| crystal | space group | system | functional | magnetic moment [μB/atom] |
|---|---|---|---|---|
| CrTe₂F | R3̄m | - | DFT-r2SCAN | 0.7 |
| BaVO₂H | P4/mmm | using the SrVO₂H cell parameters | DFT-PBEsol | 0.0 |